DFT results

When Se8S (No. 1) is calculated with r2SCAN, the density is 4.21 g/cm³, the energy above competing phases is 13 meV/atom and the cohesive energy is 2.56 eV/atom.